Computed values

- Ta2NbWC3 [#160], (11-20) surface plane, slab thickness = 6.2 Å: optPBE-vdW density of states within about 0.2 eV of the Fermi level 0.607 states/eV per atom
- TiNi2Ga [#123]: HSE density of states within about 0.4 eV of the Fermi level 0.479 states/eV per atom
- InGaSTe [P-6m2], Sb substituting for Te, 1 in 8: vdW-DF2 substitution energy 0.96 eV
- Rb2NaMnO4 [#11], (010) surface plane, slab thickness = 11.9 Å: GGA-PBEsol magnetic moment 0.25 μB/atom
- ZrHf2Se [#63]: HSE12 calculated band gap 0.00 eV
- wurtzite GaAs [#186], Ga-site Ag, substitution level 1/18: r²SCAN (remark: doubtful) substitution energy 2.25 eV
- nevskite (BiSe), Bi-site Nb (site 1 of 3), substitution level 1/18: rVV10 (remark: doubtful: the moment doesn't fit the electron count, so bands are partly filled on this k-mesh) net spin moment of the cell 2.131 μB, largest spin moment on one atom 1.265 μB
- IrCo [R-3m], (10-11) surface, 4.5 Å film: GGA-PBEsol mean distance to the nearest neighbour 2.441 Å, distance between the film's outermost nuclei 3.658 Å, shortest distance between two atoms 2.379 Å